Computed values

Y substituting for La in LaIrAl6 [P4/mmm] (1 in 4) was studied in PBEsol+SOC, where its density of states within about 0.4 eV of the Fermi level equals 0.332 states/eV per atom.
BaZnGa [Pnma] was studied in vdW-DF2, where its density of states within about 0.4 eV of the Fermi level equals 0.671 states/eV per atom.
Within AM05, HfZr₆Ti₅Fe₂Se₄ [Cm] is found to have a density of states within about 0.4 eV of the Fermi level of 0.835 states/eV per atom.
Within BEEF-vdW, Ti₃VC₃ [Cmcm] is found to have a density of states within about 0.4 eV of the Fermi level of 0.467 states/eV per atom.